| Formula | Symmetry | System | Theory | Remark | Result |
|---|---|---|---|---|---|
| bare Ir(111) | - | surface Ir atom (bonded to 9 Ir, and to 2 C of the adsorbate; 0.3 Å above the adsorbate-free surface's top heavy atom; one of 2 alike) beside the adsorbed product of the step C5H5* → C5H4* + H* (earlier: Cp is adsorbed alone), coverage 0.98 per nm² | r²SCAN on r²SCAN+rVV10 geometries | the product may have lower forms | Bader effective charge of iridium in the ground state 0.02 e; net Bader charge of the core-ionized iridium atom, core-hole charge included -0.12 e; difference between the highest and lowest initial-state Ir 4f7/2 shifts of like atoms 0.22 eV |
| tantalum hemicarbide | P-3m1, no. 164 | vacancy-mediated migration of iridium, on Ta's site, paired with a vacancy of Ta | r2SCAN | - | Bader charge on Ir at the saddle point -0.93 e; magnetic moment of Ir at the transition state 0 μB; relaxation volume ΔV_rel at the transition state -8.2 Å^3; minimum Ir-C distance at the transition state 2.13 angstrom |